Computed values

* chlorinated monoclinic HfO2(-111), with 2.3 terminal Cl and 6.9 bridging Cl per nm², surface Hf atom (bonded to 5 O and 2 Cl; 2.3 Å below the surface's top heavy atom; one of 3 alike): HSE06 ΔSCF on r2SCAN+rVV10 geometries (remark: its lab check passed, but had no case like this; its calibration, in a metal, may not carry over; less sure for a transition metal in a compound) core-level Hf 4f7/2 binding energy (from the vacuum level, calibrated to one measured line) 22.76 eV
* α-cristobalite SiO2(101) with 4.9 single silanols per nm², Hf atom (in C2H7HfO2; bonded to H and 2 O, and to 2 O of the surface) of the adsorbed product of the step O-Hf(OMe)3* → O-HfH(OMe)2* + H2C=O (earlier: Hf(OMe)4 monomer binds at O-H and loses OMe as MeOH), coverage 0.61 per nm²: HSE06 ΔSCF on r2SCAN+rVV10 geometries (remark: its lab check passed, but had no case like this; its calibration, in a metal, may not carry over; the product may have lower forms; less sure for a transition metal in a compound) core-level Hf 4f7/2 binding energy (from the vacuum level of the adsorbate-free surface, calibrated to one measured line) 22.30 eV